Simulation summary

Within r2SCAN meta-GGA, monoclinic LaHoS3 (P2_1/m) is found to have an electron effective mass along [010] of 0.39 m_e, a m_e* at 8° from c of 0.57 m_e and a CB effective mass m_e* at 8° from the a* direction of 0.61 m_e.
orthorhombic Cd3(BO3)2 (Pnnm) was studied in r2SCAN meta-GGA, where its electron effective mass along [010] equals 0.37 m_e, its electron m* (∥ a) equals 0.38 m_e and its c-axis electron effective mass equals 0.40 m_e.
Within r2SCAN meta-GGA, monoclinic MgAuF6 (C2/c) is found to have a m_e* at 12° from c of 2.3 m_e, an electron effective mass along [010] of 3.8 m_e and a CB effective mass m_e* at 12° from the a* direction of 6.9 m_e.
Within r2SCAN meta-GGA, tetragonal MgRuTaO6 (P4_2nm) is found to have a conduction-band effective mass parallel to the ab plane of 2.9 m_e and a c-axis electron effective mass of 4.8 m_e.